First-principles data

lanthanum scandium indium nitride (La₅ScIn₂N₂) in I4/mmm, tetragonal / WC / average volume per atom 24.9 Å3/atom
Sc-Nb-Mn compound ScNbMn₂ in P4/mmm, tetragonal / r2SCAN meta-GGA / electronic density of states near the Fermi level (within about 0.2 eV) 1.197 states/eV per atom / average v_F 2.597 10⁵ m/s / electron spin polarization in an energy window around E_F -37.65 % / highest spin magnetic moment among all atomic sites 3.397 μ_B
cesium lanthanum sulfide (CsLaS₂) in R3̄m, rhombohedral / r2SCAN meta-GGA (remark: without LO-TO splitting) / highest optical phonon frequency at Γ 243 cm-1
BCuHgO₄Zn in I4̄, tetragonal / AM05+U / electronic density of states near the Fermi level (within about 0.2 eV) 0.338 states/eV per atom / highest spin magnetic moment among all atomic sites 0.036 μ_B
CsNaIn2O2 in Cm / r2SCAN meta-GGA / computed E_gap 0.96 eV
Mo-Nb-Ni compound MoNbNi in Ima2, orthorhombic / HSE06 hybrid DFT / computed E_gap 0.00 eV
As₂Bi₂CdGe₂Mg in C2, monoclinic / TM (remark: doubtful: it includes the strain energy of another functional's geometry) / energy relative to the composition-weighted average of MgCdGe₂As₄ and MgCdGe₂Bi₄ in their I4̄ forms 25.09 meV atom⁻¹
ScHfB4 in Immm / r2SCAN meta-GGA / average volume per atom 9.9 Å3/atom
IrNi2ZnB in P4/mmm / HSE06 hybrid DFT / average volume per atom 11.7 Å3/atom
lead cadmium sulfide (PbCd₂S₃) in Imm2, orthorhombic, [001] axis strained uniaxially by +1.5% / r2SCAN meta-GGA / average volume per atom 28.4 Å3/atom
potassium lithium tantalum oxide (KLiTa₂O₆) in Pmm2, orthorhombic / HSE06 hybrid DFT / ΔH_f -2.77 eV atom⁻¹
YSc2AlN4 in Pmmm / PET-OMAD-S (machine-learned potential) / average volume per atom 11.3 Å3/atom